Calculated properties

According to DFT-r2SCAN, monoclinic Rb2YScSe4 (P2/m, No. 10) (+2.4% [001] uniaxial strain, lateral dimensions fixed) has an average nearest-neighbor distance of 2.963 Å, a shortest bond length from Sc to its first coordination sphere of 2.785 Å and a longest Sc–neighbour distance in the first coordination sphere of 2.789 Å.